Computed values

r2SCAN meta-GGA predicts that a Ga atom (bonded to 4 O; 3.57 Å from the defect) at an O vacancy (charge +2; the missing O was bonded to 1 In, 2 Ga and 1 Zn; nearest metals Ga at 2.4 Å, Zn at 2.5 Å, In at 2.5 Å, Ga at 2.8 Å and Ga at 3.6 Å) in a-In–Ga–Zn–O with cation ratio In:Ga:Zn = 1:2:1 (remark: not checked against measurements; a learned potential made the glass; without the cell's charged background, about 0.2 eV higher per unit of positive charge; with the core hole its sign may differ) has an initial-state gallium 1s core-electron binding energy minus its mean value in the film without defects of -0.09 eV and a Ga 1s binding energy shift in the initial-state approximation, relative to the same atom without the defect of 0.08 eV.
CCSD(T)//PBE0-D3(BJ) predicts that the gas-phase reaction CH3NHCH2CH2N(CH3)CH3 → CH3NHCHCH2 + HN(CH3)2 (remark: not checked against measurements) has a reaction enthalpy at 298 K of 48.9 kJ mol⁻¹.
transition-state theory on r²SCAN+rVV10 gives trimethoxy(propyl)silane adsorbed on amorphous MoO3 with 4.1 OH per nm² (a model of molybdenum's native oxide) (1.46 nm² cell, gas at 10 Pa) (remark: not checked against measurements; one patch of a glass that a learned potential made) a lg θeq for molecular adsorption at 250 °C, with no reactions considered of -5.7.
ωB97M-V//ωB97X-D3(BJ) predicts that the gas-phase EI fragmentation OsCl₄ + e⁻ → [OsCl₃]⁺ + Cl + 2e⁻ (remark: not checked against measurements; a ground state's spin is unsure) has an Eth (thermochemical, 0 K) of 11.61 eV.
HSE06 hybrid DFT gives wurtzite AlN doped with 50% Sc on the cation sites, with the dopants aligned in continuous columns along the c axis (fully relaxed Al₂₄Sc₂₄N₄₈ supercell, single-domain) (remark: uncertain, as one strain is very soft) a piezoelectric strain constant d31 of -28.3 pm/V and a piezoelectric strain constant d15 of -1.3 pm/V.
r²SCAN-D4//ωB97X-D3(BJ) predicts that gaseous ZrCl2Br2 (name: dibromodichlorozirconium) (remark: not checked against measurements) has an adiabatic ionisation energy of 10.31 eV, a vertical electron affinity (VEA) of 1.06 eV, an adiabatic electron affinity Eea of 1.60 eV and a vertical detachment energy (VDE) of the anion of 2.06 eV.
r2SCAN meta-GGA gives an O atom (bonded to 2 In and 1 Ga; 3.22 Å from the defect) at an O vacancy (charge 0; the missing O was bonded to 2 In and 1 Ga; nearest metals Ga at 1.7 Å, In at 1.9 Å, In at 2.7 Å, In at 3.5 Å and In at 3.6 Å) in am-InGaZnO₄ (remark: not checked against measurements; a learned potential made the glass; with the core hole its sign may differ) an initial-state oxygen 1s core-electron binding energy minus its mean value in the film without defects of -0.36 eV and an O 1s binding energy shift in the initial-state approximation, relative to the same atom without the defect of -0.21 eV.
r²SCAN+rVV10//rev-vdW-DF2 predicts that Co(CH3CH(CH3)NCHCNCH(CH3)CH3) adsorbed on Co/Si-terminated CoSi(100) precovered with 12.8 Si per nm² (1.56 nm² cell) (remark: the same calculation in rev-vdW-DF2 missed its lab check on clean surfaces; the energy of spin polarization is rev-vdW-DF2's; the slab's lower magnetic state isn't used) has a weakening of adsorption relative to the clean surface (positive if weaker) of 0.15 eV.